Compound & Theory & Remark & Nitrogen–nitrogen distance in the transition structure (bond being broken) [angstrom] & Imaginary frequency of the transition state (magnitude, rigid slab) [1/cm] & Q_ads^TS (Bader, net) [e] & ZPE difference between transition state and initial state [eV] \\
\hline
reaction N2* → 2 N* on N/Ti-terminated TiN(100) & rev-vdW-DF2 & a much lower path may exist & 2.04 & 362 & -1.46 & -0.05 \\